DFT results

bare Mo(110), bis(ethylbenzene)molybdenum adsorbed on a full inhibitor layer of (dimethylamino)trimethylsilane (bound by SiMe3(NMe2) → SiC5H14N* + ½ H2; 2.0 per nm²), less one molecule per cell,, 1.54 nm² cell
functional: optB88-vdW//r2SCAN+rVV10
remark: not checked against measurements; a structure isn't fully relaxed
molecular adsorption energy (negative if bound): -2.87 eV